compound	space group	method	remark	conduction-band effective mass [mₑ]
Pb₂Bi₂Fe₂ZrTiO₁₂	#5	DFT (r2SCAN)	not the ground state; doubtful	1.33